Calculations on SnGeO₄ [P4̄2₁m] with DFT-PBEsol (remark: without LO-TO splitting) yield a highest Γ-point phonon frequency of 781 1/cm.

With hybrid DFT (HSE06), we obtain for Au₄La [I4/mmm] a lowest zone-center optical phonon frequency (negative if imaginary) of 15.03 1/cm.

With DFT-PBEsol, we obtain for Ru₂Mo [P6̄m2] a resistivity ρ at 300 K of 17.3 μΩ·cm.

With DD-RSH-CAM+SOC, we obtain for PbSrNa₂Cl₆ [R3] (+1.12% shear strain between [11-20] and [1-100]) a calculated band-gap energy of 6.35 eV.

Calculations on α-quartz germania with DD-RSH-CAM yield a calculated band-gap energy of 7.96 eV. When it is measured, the band gap is 6.6 eV (hexagonal, quartz type).

With EAM (force field), we obtain for MoPt3Cu2 [P4/mmm] a lowest zone-center optical phonon frequency (negative if imaginary) of 55.66 1/cm.

Calculations on Mo₃V₄Ti [P4/mmm] with PBEsol+SOC yield a D(E) averaged from about 0.2 eV below to about 0.2 eV above E_F of 1.312 states/eV per atom.

With DFT (r2SCAN), we obtain for AuSrBaO₂I [C2/m] a mass per unit volume of 5.998 g cm⁻³, a nearest-neighbor distance averaged over all atoms of 2.421 angstrom, an a-axis lattice constant of 20.68 angstrom, a unit-cell edge length b of 4.241 angstrom, a lattice parameter c of 7.390 angstrom and a β (conventional cell) of 96.96 deg.

With DFT-PBEsol, we obtain for AgCsSe [P4/nmm] a C13 of 16.12 GPa, a C33 of 28.41 GPa, a C44 of 9.12 GPa, a Poisson's ratio ν_H in the Hill approximation of 0.281, a speed of sound (longitudinal, polycrystalline) of 2.475 km/s and a polycrystalline transverse sound velocity of 1.365 km/s.

With SevenNet-0+D3(BJ) (machine-learned potential), we obtain for Bi₄Te₄SeS [P2/m] a V/N of 31.1 Å³ per atom.

With WC, we obtain for D022 Pd₃V [I4/mmm] (+4.5% shear strain between [100] and [001]) a net spin moment of 0.12 μB per atom.

With r²SCANh, we obtain for Al₃CuAs₂Te₂ [P4̄m2] (on the lattice of CuGa3As2Te2) a calculated band-gap energy of 1.68 eV.

With DFT (r2SCAN), we obtain for WBi₆O₁₂ [R3̄] a V/N of 15.5 Å³ per atom.

Calculations on Nb₃SeS₅ [R3] with rVV10 (remark: without LO-TO splitting) yield a highest Γ-point phonon frequency of 367 1/cm.

With MACE-MPA-0 (machine-learned potential), we obtain for PdP2S6 [Pmna] a formation energy per atom of -0.19 eV per atom.

With DFT (r2SCAN), we obtain for WCoAl5 [P4/mmm] a mass per unit volume of 6.069 g cm⁻³, a nearest-neighbor distance averaged over all atoms of 2.504 angstrom, an a-axis lattice constant of 4.066 angstrom, a lattice parameter c of 6.251 angstrom and a mean distance d_avg of the 12 nearest atoms from the W site of 2.780 angstrom.